With rev-vdW-DF2, we obtain for the surface dissociation step C2H6(ad) → 2 CH3(ad) on ruthenium(10-11) (remark: this method missed its lab check; only an estimate, as no saddle converged) an activation energy from the adsorbed reactant of 1.75 eV and a TS energy vs. gas-phase reactant of 1.40 eV.

Calculations on Ta(C2H5)Cl4(a) → TaCl4(a) + C2H5(a) at the Al-terminated Al3Ta(110) surface with optB88-vdW//rev-vdW-DF2 (remark: the same calculation in rev-vdW-DF2 missed its lab check) yield an activation energy from the adsorbed reactant of 0.39 eV.

With r²SCAN+rVV10//rev-vdW-DF2, we obtain for the reaction CH* → C* + H* on Rh(111) precovered with 4.0 C per nm² (1.01 nm² cell) (remark: the same calculation in rev-vdW-DF2 missed its lab check on clean surfaces' barriers; the slab's lower magnetic state isn't used) an activation energy from the adsorbed reactant of 1.29 eV, a reverse activation barrier from the separately adsorbed products of 0.62 eV and a transition-state energy relative to that on the clean surface, both referenced to the gas phase of 0.65 eV.

With optB88-vdW//rev-vdW-DF2, we obtain for the elementary step (CH3)3CNH2* → (CH3)3CNH* + H* on Si-terminated MoSi2(10-11) (hexagonal phase) (remark: the same calculation in rev-vdW-DF2 missed its lab check) an activation energy from the adsorbed reactant of 0.82 eV and a TS energy vs. gas-phase reactant of -0.45 eV.

Calculations on Al(CH3)I2(ads) → AlI2(ads) + CH3(ads) on mixed-terminated (Al/Sc) Al3Sc(111) with r²SCAN+rVV10//rev-vdW-DF2 (remark: the same calculation in rev-vdW-DF2 missed its lab check) yield an activation energy from the adsorbed reactant of 0.97 eV and a TS energy vs. gas-phase reactant of -1.29 eV.

With r²SCAN+rVV10//rev-vdW-DF2, we obtain for CH3C(CH3)NCCH(ads) → CH3C(CH3)N(ads) + CHC(ads) on mixed-terminated (Co/Si) CoSi(100) (remark: the same calculation in rev-vdW-DF2 missed its lab check; the barrier may be too low, as DFT didn't follow the whole path; the slab's lower magnetic state isn't used) an activation energy from the adsorbed reactant of 0.60 eV and a TS energy vs. gas-phase reactant of -2.25 eV.

Calculations on the reaction Ni(CH2CHCH)(Cp)* → Ni(Cp)* + CH2CHCH* on Al/Ni-terminated NiAl(110) with optB88-vdW//rev-vdW-DF2 (remark: the same calculation in rev-vdW-DF2 missed its lab check) yield an activation energy from the adsorbed reactant of 0.02 eV.

With RPBE//rev-vdW-DF2, we obtain for the reaction CH3C(CH3)(O)NC(CH3)N* → CH3C(CH3)O* + CH3C(N)N* on Cu(111) an activation energy from the adsorbed reactant of 0.95 eV.

Calculations on the dissociation step *CHC → *CH + *C on the (111) facet of Pt with optB88-vdW//rev-vdW-DF2 (remark: the same calculation in rev-vdW-DF2 missed its lab check) yield an activation energy from the adsorbed reactant of 0.76 eV.

Calculations on the loss of one H atom from adsorbed CH3C(CH)CH3 to the Mo(110) surface, leaving CH3C(C)CH3* and H* with RPBE//rev-vdW-DF2 yield an activation energy from the adsorbed reactant of 0.37 eV.

With optB88-vdW//rev-vdW-DF2, we obtain for the reaction AlHBr* → AlBr* + H* on Al-terminated Al3Ti(110) (remark: the same calculation in rev-vdW-DF2 missed its lab check) an activation energy from the adsorbed reactant of 0.37 eV.

With optB88-vdW//rev-vdW-DF2, we obtain for HCl* dissociation to Cl* and H* on the Ni/Si-terminated NiSi(111) surface (remark: the same calculation in rev-vdW-DF2 missed its lab check) an activation energy from the adsorbed reactant of 0.10 eV and a TS energy vs. gas-phase reactant of -0.21 eV.

Calculations on the formation of 2 CCC* from open-chain C6* on CoSi2(111) with Si termination (chain-C6: a chain of bare carbon atoms) with rev-vdW-DF2 (remark: this method missed its lab check; the surface itself rearranges; a much lower path may exist) yield an activation energy from the adsorbed reactant of 2.19 eV.

Calculations on the reaction Hf(N(CH3)2)(NH3)* → Hf(N(CH3)2)* + NH3* on Hf/N-terminated HfN(100) with rev-vdW-DF2 (remark: this method missed its lab check; the program warned about an electronic state) yield an activation energy from the adsorbed reactant of 0.87 eV.

Calculations on dissociation of adsorbed SiClF2 into SiF2* and Cl* on Si-terminated Mo3Si(110) with rev-vdW-DF2 (remark: this method missed its lab check) yield an activation energy from the adsorbed reactant of 0.45 eV.

Calculations on surface decomposition of Al(CH3)2Cl2* to Al(CH3)2Cl* + Cl* on the Al termination of θ-CuAl2(001) with optB88-vdW//rev-vdW-DF2 (remark: the same calculation in rev-vdW-DF2 missed its lab check) yield an activation energy from the adsorbed reactant of 0.18 eV.